Simulation summary

| Crystal | System | Method | Remark | Result |
|---|---|---|---|---|
| oxygen vacancy with 2 incorporated hydrogen atoms near the interface of amorphous Al2O3 on amorphous In3GaZn2O8 | 6.7 Å into the a-In3GaZn2O8 from interface 2 | DFT-HSE06 | one site in one model; one charge is only metastable; the glass itself may hold the carrier; the passivant doesn't stay bonded at the defect; the defect moves or rebonds away from this site; an unsure charge correction; this method missed its lab check | (+4/+2) charge transition level above the VBM of amorphous In3GaZn2O8 2.41 eV |
| an In vacancy with added 2 H near the interface of amorphous HfO2 on amorphous In3GaZn2O8 | 3.2 Å into the amorphous In3GaZn2O8 from interface 1 | DFT-r2SCAN | one site in one model; one charge is only metastable; the glass itself may hold the carrier; the passivant doesn't stay bonded at the defect; includes a wider rearrangement of the stack; the same calculation in HSE06 missed its lab check | (+2/+1) charge transition level above the VBM of amorphous In3GaZn2O8 -0.29 eV |